InGaZnO₄ (amorphous, low density, 4.75 g/cm³), Zn atom (bonded to 4 O at 1.91 to 2.00 Å), pristine, quenched model 1 by HSE06 on r2SCAN geometries (remark: such values missed their lab check; a learned potential made the glass) → quadrupole coupling C_Q of ⁶⁷Zn -14.0 MHz
amorphous Ga-Zn mixed oxide with a molar Ga-to-Zn ratio of 1:5, Zn atom (bonded to 3 O and 1 H; to 4 O without the defect; 1.68 Å from the defect) at an O vacancy holding one H (charge +1; as H on metal; the missing O was bonded to 4 Zn; nearest metals Zn at 1.7 Å, Zn at 2.1 Å, Zn at 2.8 Å, Zn at 3.2 Å and Zn at 3.6 Å) by HSE06 on r2SCAN geometries (remark: such values missed their lab check; a learned potential made the glass; includes a lasting rearrangement of the glass) → quadrupole coupling C_Q of ⁶⁷Zn -5.7 MHz
amorphous In-Zn oxide (In:Zn = 1:2), Zn atom (bonded to 4 O; 3.83 Å from the defect) at an O vacancy (charge 0; the missing O was bonded to 1 In and 3 Zn; nearest metals In at 1.3 Å, Zn at 1.7 Å, Zn at 2.4 Å, Zn at 2.6 Å and Zn at 3.5 Å) by LAK on r2SCAN geometries (remark: such values missed their lab check; a learned potential made the glass) → quadrupole coupling C_Q of ⁶⁷Zn -15.3 MHz
non-crystalline In–Ga–Zn oxide with [In]:[Ga]:[Zn] = 2:1:2, Zn atom (bonded to 4 O; 3.10 Å from the defect) at an O vacancy (charge +2; the missing O was bonded to 2 In and 1 Zn; nearest metals In at 2.3 Å, In at 2.4 Å, Zn at 2.8 Å, In at 2.8 Å and In at 3.1 Å) by LAK on r2SCAN geometries (remark: such values missed their lab check; a learned potential made the glass) → quadrupole coupling C_Q of ⁶⁷Zn 29.4 MHz
non-crystalline In–Ga–Zn oxide with [In]:[Ga]:[Zn] = 1:3:6, Zn atom (bonded to 4 O; 3.39 Å from the defect) at an O vacancy (charge 0; the missing O was bonded to 1 Ga and 3 Zn; nearest metals Zn at 1.5 Å, Ga at 1.5 Å, Zn at 2.0 Å, Zn at 2.3 Å and Zn at 3.4 Å) by LAK on r2SCAN geometries (remark: such values missed their lab check; a learned potential made the glass) → quadrupole coupling C_Q of ⁶⁷Zn 37.8 MHz
non-crystalline In–Ga–Zn oxide with [In]:[Ga]:[Zn] = 2:1:1, Zn atom (bonded to 3 O at 1.84 to 1.96 Å), pristine, quenched model 6 by HSE06 on r2SCAN geometries (remark: such values missed their lab check; a learned potential made the glass) → quadrupole coupling C_Q of ⁶⁷Zn 53.8 MHz
non-crystalline In–Ga–Zn oxide with [In]:[Ga]:[Zn] = 1:2:1, Zn atom (bonded to 5 O; 3.97 Å from the defect) at interstitial H (charge -1; as a hydroxyl; nearest metals Ga at 2.5 Å, Ga at 2.6 Å, Ga at 2.6 Å, Ga at 2.6 Å and In at 2.6 Å) by r2SCAN (remark: such values missed their lab check; a learned potential made the glass; metals trap two of the electrons, and in HSE06 such forms are almost never as stable as charge +1) → quadrupole coupling C_Q of ⁶⁷Zn 21.5 MHz, field-gradient asymmetry η 0.15
non-crystalline In–Ga–Zn oxide with [In]:[Ga]:[Zn] = 1:1:4, Zn atom (bonded to 4 O; to 3 O without the defect; 3.87 Å from the defect) at an O vacancy holding one H (charge -1; as H on metal; the missing O was bonded to 1 In, 1 Ga and 2 Zn; nearest metals Zn at 1.6 Å, In at 1.6 Å, Zn at 2.1 Å, Zn at 2.4 Å and Ga at 2.9 Å) by r2SCAN (remark: such values missed their lab check; a learned potential made the glass; it may ionize in a larger cell; metals trap two of the electrons, and in HSE06 such forms are almost never as stable as charge +1) → quadrupole coupling C_Q of ⁶⁷Zn 31.3 MHz, field-gradient asymmetry η 0.19